Relaxed structures from a DFT study of Y on Si's site in SiGe (F-43m); an ordered alloy

They can include metastable forms, forms that only their symmetry keeps from distorting, and reference structures, such as a clean host or a free molecule. Many lattices were held, and may come from another functional. Learned potentials proposed many of the starting structures, and made any amorphous part.

A supercell with the defect (108 Ge, 107 Si and 1 Y atoms, net moment 1 μB), relaxed in HSE06:
216
Lattice="-0.0001 0 -16.6403 16.6402 0 0.0001 0 -16.6402 0" pbc="T T T"
Ge 11.086 -16.634 -16.629
Ge 2.779 -13.86 -16.635
Ge 13.839 -13.84 -16.635
Ge 0.001 -11.095 -16.638
Ge 5.551 -11.091 -16.638
Ge 11.075 -11.084 -16.637
Ge 2.78 -8.325 -16.633
Ge 13.86 -8.336 -16.632
Ge 0.032 -5.567 -16.608
Ge 11.082 -5.547 -16.631
Ge 13.857 -2.737 -16.612
Ge 5.538 -0.005 -16.636
Ge 16.611 -16.563 -16.513
Si 6.931 -15.258 -15.254
Si 4.163 -12.476 -15.25
Si 9.701 -12.48 -15.251
Si 1.387 -9.709 -15.251
Si 6.933 -9.703 -15.252
Si 4.161 -6.928 -15.252
Si 6.926 -4.159 -15.255
Si 1.423 -4.149 -15.254
Si 4.12 -1.406 -15.293
Si 9.702 -1.388 -15.252
Si 1.395 -15.21 -15.209
Si 12.476 -15.249 -15.245
Si 15.252 -12.477 -15.248
Si 12.472 -9.712 -15.246
Si 9.698 -6.931 -15.247
Si 15.249 -6.944 -15.247
Si 12.479 -4.161 -15.247
Si 15.235 -1.35 -15.205
Ge 5.547 -13.869 -13.866
Ge 11.087 -13.863 -13.863
Ge 2.775 -11.091 -13.862
Ge 8.318 -11.091 -13.866
Ge 13.863 -11.094 -13.862
Ge 0 -8.328 -13.86
Ge 5.545 -8.318 -13.868
Ge 11.09 -8.318 -13.866
Ge 2.765 -5.557 -13.855
Ge 8.31 -5.543 -13.866
Ge 13.87 -5.546 -13.862
Ge 0.004 -2.777 -13.877
Ge 5.523 -2.765 -13.891
Ge 11.086 -2.773 -13.862
Ge 2.778 -0.005 -13.875
Ge 8.318 0.001 -13.865
Ge 0.001 -13.841 -13.841
Ge 13.832 0.001 -13.829
Si 4.16 -15.257 -12.483
Si 9.704 -15.253 -12.478
Si 15.252 -15.25 -12.476
Si 1.387 -12.463 -12.463
Si 6.932 -12.479 -12.481
Si 12.477 -12.48 -12.478
Si 4.162 -9.703 -12.48
Si 9.706 -9.706 -12.479
Si 15.25 -9.71 -12.475
Si 1.384 -6.939 -12.476
Si 6.932 -6.933 -12.482
Si 12.478 -6.933 -12.481
Si 4.158 -4.159 -12.488
Si 9.701 -4.162 -12.481
Si 15.258 -4.156 -12.481
Si 1.385 -1.385 -12.486
Si 6.918 -1.388 -12.496
Si 12.456 -1.387 -12.457
Ge 11.079 -16.636 -11.079
Ge 2.775 -13.866 -11.096
Ge 8.319 -13.864 -11.095
Ge 13.865 -13.864 -11.092
Ge 5.547 -11.091 -11.096
Ge 11.092 -11.092 -11.092
Ge 16.636 -11.09 -11.082
Ge 2.774 -8.318 -11.095
Ge 8.319 -8.318 -11.095
Ge 13.863 -8.319 -11.095
Ge 5.547 -5.543 -11.104
Ge 11.091 -5.547 -11.095
Ge 16.638 -5.548 -11.094
Ge 2.773 -2.771 -11.101
Ge 8.303 -2.774 -11.11
Ge 13.864 -2.775 -11.094
Ge 0.001 0 -11.096
Ge 5.549 0.001 -11.096
Si 1.387 -15.253 -9.709
Si 6.936 -15.253 -9.71
Si 12.48 -15.25 -9.705
Si 4.163 -12.48 -9.712
Si 9.707 -12.48 -9.706
Si 15.251 -12.482 -9.702
Si 1.389 -9.707 -9.719
Si 6.934 -9.706 -9.708
Si 12.48 -9.706 -9.705
Si 4.166 -6.931 -9.716
Si 9.707 -6.934 -9.707
Si 15.252 -6.935 -9.709
Si 1.39 -4.161 -9.713
Si 6.932 -4.162 -9.712
Si 12.479 -4.161 -9.71
Si 4.162 -1.388 -9.712
Si 9.689 -1.389 -9.725
Si 15.252 -1.385 -9.71
Ge 2.784 -16.634 -8.328
Ge 8.334 -16.636 -8.334
Ge 13.868 -16.637 -8.322
Ge 0.003 -13.868 -8.319
Ge 5.55 -13.864 -8.327
Ge 11.095 -13.865 -8.318
Ge 2.777 -11.084 -8.338
Ge 8.322 -11.092 -8.322
Ge 13.865 -11.095 -8.317
Ge 5.547 -8.318 -8.324
Ge 11.095 -8.318 -8.319
Ge 16.632 -8.344 -8.34
Ge 2.782 -5.547 -8.331
Ge 8.318 -5.547 -8.323
Ge 13.865 -5.548 -8.322
Ge 0.002 -2.775 -8.332
Ge 5.551 -2.773 -8.327
Ge 11.069 -2.78 -8.345
Si 1.389 -12.463 -6.952
Si 1.407 -6.98 -6.98
Si 6.956 -1.387 -6.957
Si 12.437 -1.374 -6.976
Si 15.257 -15.255 -6.924
Si 4.169 -15.249 -6.937
Si 9.708 -15.25 -6.933
Si 6.936 -12.48 -6.936
Si 12.483 -12.482 -6.931
Si 4.167 -9.712 -6.941
Si 9.709 -9.706 -6.933
Si 15.253 -9.711 -6.93
Si 6.933 -6.933 -6.936
Si 12.483 -6.933 -6.931
Si 4.167 -4.161 -6.935
Si 9.704 -4.161 -6.935
Si 15.262 -4.163 -6.939
Si 1.393 -1.388 -6.949
Ge 2.779 -13.84 -5.574
Ge 5.551 -11.094 -5.551
Ge 2.782 -8.336 -5.553
Ge 8.319 -8.319 -5.55
Ge 0.017 -5.605 -5.601
Ge 13.809 -2.778 -5.604
Ge 2.802 -2.737 -5.556
Ge 5.585 0.001 -5.582
Ge 0.046 -16.624 -5.546
Ge 11.091 -16.637 -5.545
Ge 8.322 -13.864 -5.549
Ge 13.876 -13.864 -5.537
Ge 0.002 -11.098 -5.545
Ge 11.096 -11.095 -5.548
Ge 13.868 -8.321 -5.545
Ge 5.552 -5.546 -5.543
Ge 11.092 -5.549 -5.548
Ge 8.32 -2.774 -5.549
Si 12.489 -15.255 -4.157
Si 1.446 -15.23 -4.157
Si 6.938 -15.249 -4.162
Si 4.165 -12.477 -4.162
Si 9.711 -12.482 -4.162
Si 1.39 -9.712 -4.162
Si 6.938 -9.71 -4.163
Si 12.483 -9.711 -4.16
Si 4.167 -6.944 -4.164
Si 9.704 -6.935 -4.161
Si 15.259 -6.937 -4.154
Si 1.462 -4.234 -4.225
Si 6.932 -4.156 -4.156
Si 12.475 -4.163 -4.152
Si 9.703 -1.385 -4.161
Si 4.208 -1.35 -4.178
Si 15.191 -1.35 -4.223
Si 15.267 -12.49 -4.146
Ge 16.053 -3.41 -3.361
Ge 2.9 -16.563 -2.802
Ge 0.014 -13.885 -2.76
Ge 11.095 -13.868 -2.771
Ge 5.573 -13.841 -2.772
Ge 2.776 -11.095 -2.772
Ge 8.331 -11.09 -2.777
Ge 13.869 -11.097 -2.772
Ge 0.002 -8.334 -2.772
Ge 5.554 -8.329 -2.773
Ge 11.073 -8.344 -2.782
Ge 13.812 -5.605 -2.756
Ge 8.319 -5.548 -2.775
Ge 5.537 -2.777 -2.769
Ge 11.082 -2.775 -2.772
Ge 8.318 0 -2.772
Ge 13.868 -16.624 -2.727
Ge 2.806 -5.568 -2.741
Y 0.903 -1.537 -1.871
Si 9.705 -15.253 -1.386
Si 4.205 -15.21 -1.378
Si 1.391 -12.48 -1.383
Si 6.951 -12.463 -1.386
Si 12.462 -12.463 -1.384
Si 4.163 -9.709 -1.386
Si 9.694 -9.707 -1.384
Si 15.252 -9.712 -1.383
Si 12.433 -6.98 -1.366
Si 1.388 -6.949 -1.386
Si 6.938 -6.939 -1.389
Si 9.701 -4.161 -1.383
Si 4.16 -4.149 -1.351
Si 6.928 -1.385 -1.388
Si 12.464 -1.388 -1.381
Si 15.256 -15.23 -1.327
Si 15.189 -4.234 -1.311
Ge 2.708 -2.743 -0.065
Ge 8.318 -13.866 0.001
Ge 8.318 -8.318 0.001
Ge 5.559 -5.557 -0.009
Ge 8.313 -2.771 0
